Calculated properties

At the DFT-HSE06 level, C$_{16}$H$_{15}$N$_3$O$_2$S (space group P-1, triclinic) shows a calculated E$_{gap}$ of 2.87 eV.